First-principles data

Formula & Space group & Case & Theory & Remark & Result \\
\hline
AlN(10-10), with one NH2 on each top Al and one H on each top N, after adsorbing 6.5 HCl per nm² & - & reaction HCl(g) → HCl(surface, split or whole), 0.93 nm² cell & RPBE//r²SCAN+rVV10 & not checked against measurements & mean ΔE_rxn from zero up to this coverage -1.01 eV; mean energy change of the reaction on going from 4.3 nm⁻² to this coverage -1.39 eV \\
α-cristobalite SiO₂(101) with 4.9 Q3 silanols (single Si-OH) per nm² & - & reaction O-AlEt2* → O-AlHEt* + CH2=CH2 (β-hydride elimination; following O-H* + AlEt3 → O-AlEt2* + C2H6; the grafted Al is bonded to one O and one OH of the surface), 1.63 nm² cell & r²SCAN+rVV10 & not checked against measurements & forward activation energy 2.01 eV; ΔE‡_rev (adsorbed products) 0.52 eV \\
Si-Si cleavage step of SiGe etching by aqueous HF (modeled with the SiH(GeH₃)₂-SiH₃ cluster) & - & 3 further explicit waters, etchant at 1 mol/L, direct path with no adduct & ωB97M-V/C-PCM//B3LYP-D4 & this method missed its lab check; the change with temperature is unreliable & log10 of the reaction rate per bond in 1/s from the Eyring equation at 80 °C with 1 M etchant -7.9 \\
reaction H2* → 2 H* on Al/Ni-terminated NiAl(110) precovered with 8.5 O per nm² & - & 0.94 nm² cell & RPBE//rev-vdW-DF2 & not checked against measurements & reaction energy for separately adsorbed reactants and products 0.29 eV \\
gaseous GeFI & - & name: fluoroiodogermylene & r²SCAN-D4//ωB97X-D3(BJ) & this method's mean absolute error is over its lab check's limit & IP_vert 9.67 eV \\
clean Pt(111) surface & - & MoO2Cl2 adsorbed on a full inhibitor layer of 3-hexyne (bound by hexyne → C6H9* + ½ H2; 3.0 per nm²), 1.67 nm² cell & transition-state theory on rev-vdW-DF2//r²SCAN+rVV10 & not checked against measurements; with estimated vibrations & Arrhenius activation energy for molecular desorption (400 °C) 0.49 eV; base-10 logarithm of the rate constant for desorption of the intact molecule in s⁻¹ at 250 °C 11.7; base-10 logarithm of the rate constant for desorption of the intact molecule in s⁻¹ at 400 °C 12.8 \\
one Ni atom on free-standing monolayer h-BN with a single B vacancy, at 6% biaxial tension & - & at the transition state for passing through & r²SCAN+rVV10 & the top is a crossing of two electronic states & normal distance to the central plane of the 2D layer 0.38 angstrom; QB(Ni) 1.10 e; Hirshfeld moment on Ni 0.74 μ_B; N↑ − N↓ 1 μ_B; shortest Ni-N distance 1.81 angstrom; sheet distortion energy (E_dist) 0.46 eV \\
substitutional H on an O site in amorphous indium zinc oxide (In/Zn = 1/5) & - & charge +1, with H bonded to Zn at 1.69 Å, Zn at 1.72 Å, and 2.87 Å from the nearest O & DFT (r2SCAN) & a learned potential made the glass; this method's wavenumbers just missed their lab check & maximum harmonic vibrational wavenumber of H 1421 1/cm; Bader charge of the hydrogen atom -0.45 e \\
O-site F dopant in amorphous InGaZnO (In/Ga/Zn = 1/3/6) & - & mean over sites, Fermi level at the conduction band minimum, against ½F2 and ½O2 & DD-PBE0 & a learned potential made the glass; not checked against measurements; some of its traps are shallow in r2SCAN, and may ionise in a larger cell & ΔEf (charge -1) 0.06 eV \\
zinc-blende GeSi & F-43m & La on Ge's site, ordered model, charge -1, La relaxed off the site, like an interstitial beside a vacancy, no free-carrier scattering & HSE06 (partly with r²SCAN force constants) + T-matrix and Boltzmann transport & the same calculation in r2SCAN missed its lab check on dopants that give free carriers; from a small supercell, whose images affect the defect strongly; the real, disordered material conducts heat much less well; rough, as an atom is too loosely held to be harmonic & defect concentration for a 10% reduction in lattice thermal conductivity at 300 K 5.1e+17 cm^-3; defect concentration for a 50% reduction in lattice thermal conductivity at 300 K 8.9e+18 cm^-3 \\
clean Ru(0001) surface & - & dicarbonyl(cyclopentadienyl)cobalt adsorbed on a full inhibitor layer of butanethiol (bound by BuSH → C4H9S* + ½ H2; 5.7 per nm²), 1.57 nm² cell, gas at 10 Pa & transition-state theory on optB88-vdW//r²SCAN+rVV10 & not checked against measurements; with estimated vibrations & base-10 logarithm of the equilibrium fractional coverage of the intact adsorbate at 250 °C, without reactions -9.0 \\
wurtzite AlN with Ca on 16.7% of the cation sites and Hf on 16.7% of the cation sites & - & (0001) film at +2% biaxial strain, one quasi-random Al32Ca8Hf8N48 cell & DFT (PBEsol) & the same calculation in HSE06 missed its lab check & calculated Eg (counting any defect levels) 1.71 eV \\
a free-standing (100) film of 6 cation layers cut from cubic (fluorite, Fm-3m) CeO2 & - & bare & HSE06 on r²SCAN+rVV10 geometries & not checked against measurements; the k-mesh can miss a band edge & VBM depth below the mean vacuum level of the two faces 7.88 eV; depth of the conduction band minimum below the vacuum level, averaged over both faces 4.73 eV; calculated Eg (counting any surface states) 3.15 eV \\
bare (0001) surface of α-Al₂O₃ & - & ordered monolayer of the phosphonic acid C12H24F3O3P (R-PO(OH)2 → RPO3H* + H*, R = 12,12,12-trifluorododecyl, H* on a surface anion), 3.41 molecules per nm², 2 per cell & rev-vdW-DF2 & not checked against measurements; protons moved, so the layer isn't quite the equation's product; includes a rearrangement of the surface & reaction energy per molecule relative to the uncoated surface and gas-phase molecules (negative = favorable) -4.58 eV; area-normalized reaction energy with respect to the uncoated substrate and the vapor (negative values favorable) -15.6 eV/nm² \\
CCC* dissociation into C2* and C* on the Si-terminated NbSi₂(101̄2) surface & - & - & RPBE//rev-vdW-DF2 & not checked against measurements; the surface itself rearranges & reaction energy for separately adsorbed reactants and products 0.85 eV \\
ferroelectric orthorhombic ZrO₂ & - & Sc-on-Zr substitution & r²SCAN with HSE06 band edges & a further charge may be stable; this method missed its lab check & most positive thermodynamically stable charge state 1 e; lowest stable charge state q -1 e \\